{"compound": "YScNb₂O₈", "space_group": "P2, no. 3", "method": "r2SCAN meta-GGA", "remark": "doubtful: the cell and its end members may not have kept one structure", "mixing enthalpy with respect to P2/c ScNbO₄ and P2/c YNbO₄ [meV per atom]": 26.43}